DFT results

GGA-PBEsol run on monoclinic HgC2Se2 (Pc) finished: ⟨d_NN⟩ (Hg site, 3-fold coordination) = 2.539 Å
rVV10 run on monoclinic SnHgS2 (Pm) finished: ⟨d_NN⟩ (Hg site, 3-fold coordination) = 2.858 Å